Computed values

formula & symmetry & system & theory & result \\
\hline
SrMnBi2 & I-4m2 & pressure: 3 GPa & PBEsol+DMFT & largest lasting moment of a d shell in the paramagnet 4.605 μB; largest instantaneous moment of a d shell 4.652 μB \\
Hf6VSb2 & P-62m & +1.8% shear strain between [1-100] and [0001] & PBEsol+DMFT & largest lasting moment of a d shell in the paramagnet 0.272 μB; largest instantaneous moment of a d shell 1.889 μB; mass enhancement of the quasiparticles 1.070 \\
Co2AgAl3 & P3m1 & - & PBEsol+DMFT & largest lasting moment of a d shell in the paramagnet 1.348 μB; largest instantaneous moment of a d shell 1.782 μB; mass enhancement of the quasiparticles 3.182 \\
MnFePtNi5 & Amm2 & under uniaxial strain of +3% in the [100] direction & PBEsol+DMFT & largest lasting moment of a d shell in the paramagnet 3.549 μB; largest instantaneous moment of a d shell 3.709 μB \\
AgCrRh2 & P4/mmm & on the lattice of MgCrRh2 & PBEsol+DMFT & largest lasting moment of a d shell in the paramagnet 2.245 μB; largest instantaneous moment of a d shell 2.856 μB \\
W2Ru7Co3 & Pm & - & PBEsol+DMFT & largest lasting moment of a d shell in the paramagnet 0.402 μB; largest instantaneous moment of a d shell 1.572 μB; mass enhancement of the quasiparticles 1.343 \\
Mn3Fe2Ni2 & Imm2 & - & PBEsol+DMFT & largest lasting moment of a d shell in the paramagnet 1.274 μB; largest instantaneous moment of a d shell 2.414 μB; mass enhancement of the quasiparticles 2.446 \\
Mn2IrCo2PdGa2 & P-4m2 & (001) in-plane biaxial strain of -1.2% & PBEsol+DMFT & largest lasting moment of a d shell in the paramagnet 3.658 μB; largest instantaneous moment of a d shell 3.802 μB \\